Computed values

Task: estimate the PBEsol result for HgAsP (space group R3m).
Answer: lattice constant a 3.391 Å, lattice constant c 21.50 Å, density 7.130 g/cm³, mean distance to the nearest neighbour 2.709 Å and shortest distance between two atoms 2.368 Å

Task: estimate the PBEsol result for Re substituting for Ge in chalcopyrite CdGeAs2 (space group I-42d) (1 in 8) (remark: doubtful).
Answer: net spin moment of the cell 0.124 μB and largest spin moment on one atom 0.046 μB

Q: What does PBEsol give for Ca2Ga3Al (space group Cm)?
A: The bulk modulus is 55 GPa.

Task: estimate the r2SCAN+rVV10 result for the Sc$_{6}$TaO$_{12}$ (11$\bar{2}$0) surface (space group R$\bar{3}$) (9.2 Å film).
Answer: ionization energy 5.55 eV

Task: estimate the PBEsol result for CsAuTeSe$_{2}$ (space group C2/c).
Answer: formation energy -0.46 eV per atom

Q: What does LDA give for molybdenum at the tungsten position in TaW$_{2}$ (space group I4/mmm) (1 in 18) (remark: doubtful: it includes the strain energy of another functional's geometry)?
A: The substitution energy is -0.09 eV.

Q: What does PBEsol+DMFT give for Ta2NiAl3 (space group R-3m)?
A: The largest lasting moment of a d shell in the paramagnet is 0.050 μB, the largest instantaneous moment of a d shell is 0.991 μB and the mass enhancement of the quasiparticles is 1.071.

Q: What does r²SCAN give for the (010) surface of La2Mo2C3 (space group C2/m) (6.9 Å film)?
A: The mean distance to the nearest neighbour is 2.147 Å, the distance between the film's outermost nuclei is 5.331 Å and the shortest distance between two atoms is 1.965 Å.

Q: What does rev-vdW-DF2 give for TiSnS3Se (space group Pm)?
A: The volume is 22.4 Å³ per atom.

Task: estimate the optPBE-vdW result for the (110) surface of ScAg8Zn2 (space group C2/m) (4.0 Å film).
Answer: computed band gap 0.00 eV

Q: What does PBEsol give for BaZnInGa2 (space group Imm2) (remark: without LO-TO splitting)?
A: The highest zone-center phonon is 191 cm⁻¹.

Q: What does PBEsol give for MnFe2Ga (space group Immm)?
A: The lattice constant a is 2.947 Å, the lattice constant b is 3.980 Å, the lattice constant c is 7.887 Å, the density is 8.483 g/cm³, the mean distance to the nearest neighbour is 2.427 Å and the shortest distance between two atoms is 2.411 Å.

Q: What does rMS-RPBEl give for a 2D sheet of MnS$_{2}$ (space group R$\bar{3}$m) (1 layer)?
A: The magnetic moment is 0.99 μB per atom.

Task: estimate the SevenNet-l3i5 (machine-learned potential) result for Y$_{4}$In$_{5}$Se$_{3}$ (space group C2/m) (remark: doubtful: the cell and its end members may not have kept one structure).
Answer: energy of mixing from In3Se and Y3Se in the R-3m structure -433.7 meV/atom

Q: What does HSE12s give for the (10-10) surface of Na6OTe2 (space group P-3m1) (17.6 Å film)?
A: The electron affinity is 2.94 eV.

Task: estimate the LDA result for the (11-20) surface of NiAs-type CoSb (space group P63/mmc) (5.7 Å film).
Answer: magnetic moment 0.22 μB per atom